{"formula": "Si dangling bond (backed by three Si) with B in place of the Si near the interface of nitrided SiO2 on Si(001)", "case": "located in Si, interface 1 at a distance of 1.4 Å", "xc": "DFT-r2SCAN", "remark": "one site in one model; the same calculation in HSE06 missed its lab check", "0/-1 CTL with respect to the VBM of Si [eV]": 0.63}